DFT results

Compound & System & Theory & Remark & Result \\
\hline
C-type yttrium sesquioxide & Ge–N complex (GeY–NO), charge -1, spin 1/2, on the Y site with 6 O at a mean 2.28 Å, about C1 symmetry, nucleus: O with 3 Y at 2.15 to 2.21 Å, 2.84 Å from the atom with the most spin & PBEsol on HSE06 geometries & this charge is never the stable one & Fermi contact hyperfine coupling a$_{iso}$ of ¹⁷O -9.92 MHz; electron–nuclear dipolar coupling constant T for ¹⁷O (A∥ = A$_{iso}$ + 2T) -2.18 MHz; C$_Q$(¹⁷O) 0.87 MHz; atomic spin population (Voronoi partitioning) 0.021 electrons \\
rutile titanium(IV) oxide & Co dopant on a Ti site (CoTi), charge +2, spin 3/2, about Cs symmetry, nucleus: O with 1 Co at 1.81 Å and 2 Ti at 2.22 to 2.24 Å, 2.57 Å from the atom with the most spin & HSE06 & a lower, rearranged state exists & Fermi contact hyperfine coupling a$_{iso}$ of ¹⁷O -21.0 MHz; electron–nuclear dipolar coupling constant T for ¹⁷O (A∥ = A$_{iso}$ + 2T) -39.9 MHz; C$_Q$(¹⁷O) -11.1 MHz; asymmetry parameter η 0.85; atomic spin population (Voronoi partitioning) 0.828 electrons; s-projected spin magnetization within the atom's PAW sphere 0.014 electrons \\